{"compound": "H₂O₂ adsorbed on bare α-quartz SiO₂(0001) with siloxane-bridge termination", "system": "coverage 0.70 per nm², intact", "method": "r2SCAN+rVV10", "shortest hydrogen bond (O-H···O, from the adsorbate's H to the acceptor) [Å]": 2.28, "largest change in O-H bond length on adsorption [Å]": 0.002, "largest change in O-O bond length on adsorption [Å]": 0.000}